Calculated properties

Q: What does r2SCAN give for defect complex of N_O and F near the interface of amorphous HfO2 on amorphous In2O3 (5.5 Å deep in a-In2O3, measured from interface 1) (remark: one site in one model; includes a wider rearrangement of the stack; a lower state of another sort isn't counted; an unsure charge correction; its depth differs with its charge; not checked against measurements)?
A: The F binding energy relative to interstitial F 5.8 Å into a-In2O3, positive if bound, E_F at the CBM of a-In2O3 is 0.17 eV.